{"compound": "amorphous oxide with a metal composition of In:Ga:Zn = 10:1:1", "system": "O atom (bonded to 3 In; 3.53 Å from the defect) at an O vacancy with one H 2.7 Å away (charge -1; as H on metal; the missing O was bonded to 3 In; the metals nearest to the vacant site are Ga at 1.6 Å, In at 2.1 Å, In at 2.1 Å, In at 2.2 Å and In at 3.9 Å)", "method": "r2SCAN meta-GGA", "remark": "not checked against measurements; a learned potential made the glass; it may ionize in a larger cell; metals trap two of the electrons, and in HSE06 such forms are almost never as stable as charge +1; without the cell's charged background, about 0.2 eV higher per unit of positive charge; with the core hole its sign may differ", "initial-state O 1s binding-energy shift (relative to its element's mean in the defect-free film) [eV]": -0.66, "initial-state O 1s binding-energy shift (relative to the same atom without the defect) [eV]": 0.06}
{"compound": "bare Si(111)-(2×2) with adatoms and rest atoms", "system": "etch step CF3I(g) → CF3 (on 1 Si) + I (on 1 Si) (CF3I breaking its C-I bond), surface area of 1.54 nm² per cell", "method": "HSE06-D3(BJ)//r²SCAN+rVV10", "remark": "not checked against measurements", "activation barrier (from the adsorbed state) [eV]": 0.39, "transition-state energy (relative to the separated reactants) [eV]": -0.18, "reverse barrier [eV]": 3.21}
{"compound": "NH2NH on Ru(0001) precovered with C8H12 (1,5-cyclooctadiene) at 1.3 per nm²", "system": "1.59 nm² cell, cod: 1,5-cyclooctadiene", "method": "rev-vdW-DF2", "remark": "this method missed its lab check on clean surfaces; the clean surface's cell may differ in width", "change in adsorption energy from the clean surface (positive if weaker) [eV]": 0.34}
{"compound": "clean GaP(001)-2×4 with mixed dimers", "system": "reaction Ga(C2H5)3(g) → Ga(C2H5)2* + C2H5* (dissociative adsorption; Ga(C2H5)2 goes to the P atom and C2H5 to the Ga atom) at the two atoms of one dimer (bare Ga and bare P), 2.36 nm² cell", "method": "HSE06-D3(BJ)//r²SCAN+rVV10", "remark": "not checked against measurements", "adsorption energy before reaction (negative if bound) [eV]": -1.28, "reaction energy (from the separated reactants to the product) [eV]": -1.75}
{"compound": "pristine rhodium (111) substrate", "system": "C atom (bonded to 3 H and N; one of 8 alike) of intact adsorbed Zr(NMe2)4, θ = 1.01 nm⁻²", "method": "RPBE ΔSCF on r²SCAN+rVV10 geometries", "remark": "not checked against measurements", "core-level C 1s binding-energy shift (relative to C bonded to 3 H and N in gaseous Zr(NMe2)4, a mean over 8 such atoms, after adding the adsorbate-free surface's work function) [eV]": -0.52}
{"compound": "monoclinic hafnium oxide", "space_group": "P21/c", "system": "carbon-lutetium pair (C_O–Lu_Hf), charge +2, spin 1/2, on the O site with 3 Hf at a mean 2.08 Å, about C1 symmetry, nucleus: O with 1 C at 1.41 Å and 3 Hf at 2.22 to 2.53 Å, 1.41 Å from the atom with the most spin", "method": "HSE06 hybrid DFT", "principal ¹⁷O hyperfine value (smallest in size) [MHz]": 3.50, "principal ¹⁷O hyperfine value (middle in size) [MHz]": 6.31, "principal ¹⁷O hyperfine value (largest in size) [MHz]": -38.0, "core-polarization part of the isotropic ¹⁷O hyperfine coupling [MHz]": 10.3}
{"compound": "H-passivated Ge(100)-(2×1), one H per dimer atom, with 12.5 O per nm² adsorbed", "system": "reaction H2O(g) → O(surface) + H2(g), surface area of 1.28 nm² per cell", "method": "RPBE//r²SCAN+rVV10", "remark": "r2SCAN+rVV10 missed its lab check on metals; a rebuilt layer, which a real surface needn't reach", "mean reaction energy (from zero up to this coverage) [eV]": 0.01}
{"compound": "Ca- and Nb-codoped o-ZrO2 (Pca2₁), Ca at 6.25% and Nb at 12.5% of the cation sublattice", "system": "zero stress, one Zr26Nb4Ca2O64 special quasirandom structure (SQS)", "method": "HSE06 hybrid DFT", "remark": "not checked against measurements", "lattice constant a [Å]": 5.273, "lattice constant b [Å]": 5.049, "lattice constant c [Å]": 5.095}
{"compound": "HZO", "space_group": "Pc", "system": "strontium-yttrium pair (Sr_Hf–Y_Hf), polar orthorhombic phase, Hf and Zr in alternate (001) planes, charge 0, spin 1/2, about C1 symmetry, nucleus: Hf with 7 O at 1.96 to 2.25 Å, 3.14 Å from the atom with the most spin", "method": "r²SCAN on HSE06 geometries", "remark": "a lower, rearranged state exists", "net spin on the atom (in its Voronoi cell) [electrons]": -0.004}
{"compound": "iridium", "space_group": "Fm-3m", "system": "Mn_Ir-H_i pair, supercell of 108 sites, pair distance 1.98 Å, 4 shared host neighbours, H with 5 neighbouring Ir", "method": "r2SCAN meta-GGA", "remark": "not checked against measurements", "binding energy (positive if they attract) [eV]": 0.165}
{"compound": "third transition state in the aqueous cleavage of the Si-Si bond of Si(OH)-Si at a corner of a ten-atom cage cut from silicon and capped with H, as on a (111) face (a cluster model of silicon) by water (helped by H3PO4)", "system": "3 further explicit waters, etchant at 1 mol/L, associative path; at this point: 2 H transfers", "method": "ωB97M-V/SMD//B3LYP-D4", "intrinsic atomic orbital charge on the central Si [e]": 1.08, "intrinsic atomic orbital charge on the leaving Si [e]": -0.14}
{"compound": "Ti_Si substitutional defect at the coincidence interface formed by the Si-terminated (111) surfaces of CoSi2 and zinc-blende SiC", "system": "solute on the most open Si site, one per 1.10 nm², 9:13 cell match, 13.9° rotation, SiC strain 1.5% and 1.5%", "method": "r2SCAN meta-GGA", "remark": "not checked against measurements; an idealized interface, with no sites tried inside the SiC", "segregation energy from a substitutional site in bulk CoSi2 (negative if bound) [eV]": 1.13}
{"compound": "beta-gallium oxide", "space_group": "C2/m", "system": "aluminum-zirconium pair (Al_Ga–Zr_Ga), charge +1, on the Ga site with 6 O at 1.94 to 2.07 Å, atom: Al with 6 O at 1.86 to 2.03 Å, part of the defect", "method": "HSE06 ΔSCF on r²SCAN geometries", "remark": "such values missed their lab check, which had only other elements", "core-level Al 2p binding-energy shift (relative to Al on Ga's site at charge 0) [eV]": 0.46}
{"compound": "the transition state of the gas-phase protolysis SnCl4 + CH3CH(CH3)OH → Sn(CH3CH(CH3)O)Cl3 + HCl", "system": "singlet path", "method": "ωB97X-D3(BJ)", "Sn-Cl distance (breaking bond) [Å]": 2.87, "Sn-Cl Mayer bond order (breaking bond)": 0.38, "H-O distance (breaking bond) [Å]": 1.34, "H-O Mayer bond order (breaking bond)": 0.26, "Sn-O distance (forming bond) [Å]": 1.99, "Sn-O Mayer bond order (forming bond)": 0.71}
{"compound": "alpha-alumina", "space_group": "R-3c", "system": "hafnium incorporated on the aluminum sublattice, defects of charge -1 at 1×10²⁰ cm⁻³, no scattering by free electrons or holes, mean over crystal directions", "method": "PBEsol (partly with r²SCAN force constants) + T-matrix and Boltzmann transport", "remark": "the same calculation in r2SCAN missed its lab check on dopants that give free carriers; the defect's scattering is probably a little low; may not be converged in the phonon mesh", "lattice thermal conductivity at 200 K [W/(m K)]": 31.4, "lattice thermal conductivity at 400 K [W/(m K)]": 17.2, "lattice thermal conductivity at 600 K [W/(m K)]": 12.3}
{"compound": "2H-MoTe2 (space group P63/mmc) with Ta replacing 4.17% of the Mo atoms (5.4×10²⁰ cm⁻³)", "system": "bulk layered material, ordered neutral dopants, lattice constants fixed at pristine r2SCAN+rVV10 values, SOC neglected", "method": "HSE06 on r²SCAN+rVV10 geometries", "remark": "not checked against measurements", "band velocity relative to the undoped band's (corrected for the array's band folding, at the Fermi surface)": 0.94, "spectral weight kept by the unfolded band (at the Fermi surface) [%]": 76, "share of the band on Ta (at the Fermi surface) [%]": 4.6, "share of the band on the replaced atom before doping (at the Fermi surface) [%]": 2.9}